With r2SCAN, we obtain for Ag substituting for Al at the Σ5 (310)[001] symmetric tilt grain boundary in CsCl-type RuAl (1.18 solute atoms per nm²) a shortest Ag-Al contact of 2.39 Å, a shortest Ag-Ru contact of 2.73 Å, a QTAIM (Bader) atomic charge of the Ag solute of -0.52 e and an expansion normal to the boundary relative to the clean boundary of 0.02 Å.